At the r²SCAN+rVV10 level, PbS (Pnma) (at 300 K) shows a median phonon MFP for thermal transport of 8.5 nm, a median phonon group velocity (heat-carrying modes) of 1.5 km s⁻¹ and a median lifetime of heat-carrying phonons of 6.8 ps. At the r²SCAN level, Na4PbO4 (P-1, #2) (at 300 K) shows a median phonon MFP for thermal transport of 26 nm, a median phonon group velocity (heat-carrying modes) of 2.2 km s⁻¹ and a median lifetime of heat-carrying phonons of 11 ps. According to r²SCAN+rVV10, Ga2SiTe (I-42d, #122) (at 300 K) has a median phonon MFP for thermal transport of 170 nm, a median phonon group velocity (heat-carrying modes) of 2.2 km s⁻¹ and a median lifetime of heat-carrying phonons of 62 ps. At the r²SCAN+rVV10 level, Cu3TaTe2Se2 (Cmm2, #35) (at 600 K) shows a median phonon MFP for thermal transport of 42 nm, a median phonon group velocity (heat-carrying modes) of 1.8 km s⁻¹ and a median lifetime of heat-carrying phonons of 23 ps. According to r²SCAN, cristobalite-type BPO4 (I-4) (at 600 K) has a median phonon MFP for thermal transport of 17 nm, a median phonon group velocity (heat-carrying modes) of 5.3 km s⁻¹ and a median lifetime of heat-carrying phonons of 3.2 ps. At the r²SCAN level, hexagonal close-packed Ni (at 600 K) shows a median phonon MFP for thermal transport of 5.2 nm, a median phonon group velocity (heat-carrying modes) of 2.7 km s⁻¹ and a median lifetime of heat-carrying phonons of 1.7 ps. At the r²SCAN level, CaO2 (C2/c) (at 300 K) shows a median phonon MFP for thermal transport of 14 nm, a median phonon group velocity (heat-carrying modes) of 3.5 km s⁻¹ and a median lifetime of heat-carrying phonons of 3.7 ps. According to r²SCAN+rVV10, CrSbSe4 (C2/m) (at 300 K) has a median phonon MFP for thermal transport of 74 nm, a median phonon group velocity (heat-carrying modes) of 2.4 km s⁻¹ and a median lifetime of heat-carrying phonons of 28 ps. According to r²SCAN+rVV10, Rh2Te2IBr (Cm) (at 300 K) has a median phonon MFP for thermal transport of 40 nm, a median phonon group velocity (heat-carrying modes) of 1.9 km s⁻¹ and a median lifetime of heat-carrying phonons of 18 ps. According to r²SCAN, Cu2CdSiSe4 (I-42m, #121) (at 300 K) has a median phonon MFP for thermal transport of 130 nm, a median phonon group velocity (heat-carrying modes) of 2.2 km s⁻¹ and a median lifetime of heat-carrying phonons of 49 ps. According to r²SCAN+rVV10, CsDyS2 (P63/mmc) (at 300 K) has a median phonon MFP for thermal transport of 27 nm, a median phonon group velocity (heat-carrying modes) of 2.0 km s⁻¹ and a median lifetime of heat-carrying phonons of 15 ps. At the r²SCAN+rVV10 level, moncheite (PtTe2) (at 300 K) shows a median phonon MFP for thermal transport of 45 nm, a median phonon group velocity (heat-carrying modes) of 1.9 km s⁻¹ and a median lifetime of heat-carrying phonons of 21 ps. According to r²SCAN, AuScSnS3 (Cmcm) (at 300 K) has a median phonon MFP for thermal transport of 4.4 nm, a median phonon group velocity (heat-carrying modes) of 2.0 km s⁻¹ and a median lifetime of heat-carrying phonons of 1.9 ps. At the r²SCAN level, Sr7Hf(BO3)6 (R-3, #148) (at 300 K) shows a median phonon MFP for thermal transport of 12 nm, a median phonon group velocity (heat-carrying modes) of 2.4 km s⁻¹ and a median lifetime of heat-carrying phonons of 4.0 ps. At the r²SCAN+rVV10 level, MgGaAlTe4 (I-4) (at 600 K) shows a median phonon MFP for thermal transport of 33 nm, a median phonon group velocity (heat-carrying modes) of 1.8 km s⁻¹ and a median lifetime of heat-carrying phonons of 18 ps. At the r²SCAN level, SrTaO2N (Cc, #9) (at 300 K) shows a median phonon MFP for thermal transport of 5.8 nm, a median phonon group velocity (heat-carrying modes) of 2.8 km s⁻¹ and a median lifetime of heat-carrying phonons of 3.1 ps. At the r²SCAN+rVV10 level, Cs2Pd3S4 (Fmmm, #69) (at 300 K) shows a median phonon MFP for thermal transport of 13 nm, a median phonon group velocity (heat-carrying modes) of 1.7 km s⁻¹ and a median lifetime of heat-carrying phonons of 8.9 ps. According to r²SCAN+U, MgCr2O4 (Cmcm) (at 300 K) has a median phonon MFP for thermal transport of 41 nm, a median phonon group velocity (heat-carrying modes) of 4.9 km s⁻¹ and a median lifetime of heat-carrying phonons of 7.0 ps. According to r²SCAN, ScTe (P63/mmc) (at 600 K) has a median phonon MFP for thermal transport of 12 nm, a median phonon group velocity (heat-carrying modes) of 2.2 km s⁻¹ and a median lifetime of heat-carrying phonons of 4.5 ps. At the r²SCAN+rVV10 level, PbSnTe2 (R3m) (at 300 K) shows a median phonon MFP for thermal transport of 11 nm, a median phonon group velocity (heat-carrying modes) of 1.2 km s⁻¹ and a median lifetime of heat-carrying phonons of 9.2 ps. According to r²SCAN+U, Mg2Mn2Ta2O9 (P-3c1, #165) (at 600 K) has a median phonon MFP for thermal transport of 22 nm, a median phonon group velocity (heat-carrying modes) of 3.1 km s⁻¹ and a median lifetime of heat-carrying phonons of 5.3 ps. At the r²SCAN level, perovskite CaTcO3 (at 600 K) shows a median phonon MFP for thermal transport of 13 nm, a median phonon group velocity (heat-carrying modes) of 3.7 km s⁻¹ and a median lifetime of heat-carrying phonons of 3.3 ps. At the r²SCAN+U level, trilayer nickelate La4Ni3O8 (at 600 K) shows a median phonon MFP for thermal transport of 5.0 nm, a median phonon group velocity (heat-carrying modes) of 2.8 km s⁻¹ and a median lifetime of heat-carrying phonons of 2.2 ps. According to r²SCAN, CaMgGeO4 olivine (at 300 K) has a median phonon MFP for thermal transport of 44 nm, a median phonon group velocity (heat-carrying modes) of 3.5 km s⁻¹ and a median lifetime of heat-carrying phonons of 11 ps. According to r²SCAN+rVV10, AuAsSe (Cm) (at 300 K) has a median phonon MFP for thermal transport of 51 nm, a median phonon group velocity (heat-carrying modes) of 1.7 km s⁻¹ and a median lifetime of heat-carrying phonons of 25 ps. At the r²SCAN level, CaIrO3 (Pnma, #62) (at 300 K) shows a median phonon MFP for thermal transport of 33 nm, a median phonon group velocity (heat-carrying modes) of 2.9 km s⁻¹ and a median lifetime of heat-carrying phonons of 10 ps. At the r²SCAN+rVV10 level, orthorhombic PdSe2 (at 600 K) shows a median phonon MFP for thermal transport of 18 nm, a median phonon group velocity (heat-carrying modes) of 2.1 km s⁻¹ and a median lifetime of heat-carrying phonons of 8.1 ps. At the r²SCAN level, spinel MnCr2S4 (Fd-3m, #227) (at 300 K) shows a median phonon MFP for thermal transport of 130 nm, a median phonon group velocity (heat-carrying modes) of 3.1 km s⁻¹ and a median lifetime of heat-carrying phonons of 37 ps. According to r²SCAN, MgPd3O6 (Cmmm) (at 300 K) has a median phonon MFP for thermal transport of 110 nm, a median phonon group velocity (heat-carrying modes) of 3.6 km s⁻¹ and a median lifetime of heat-carrying phonons of 25 ps. According to r²SCAN, ZnSnTeO6 (P321) (at 300 K) has a median phonon MFP for thermal transport of 53 nm, a median phonon group velocity (heat-carrying modes) of 3.1 km s⁻¹ and a median lifetime of heat-carrying phonons of 16 ps. At the r²SCAN+rVV10 level, KMgBi (P4/nmm, #129) (at 300 K) shows a median phonon MFP for thermal transport of 38 nm, a median phonon group velocity (heat-carrying modes) of 1.6 km s⁻¹ and a median lifetime of heat-carrying phonons of 22 ps. At the r²SCAN level, V3S4 (C2/m) (at 600 K) shows a median phonon MFP for thermal transport of 25 nm, a median phonon group velocity (heat-carrying modes) of 3.5 km s⁻¹ and a median lifetime of heat-carrying phonons of 6.9 ps.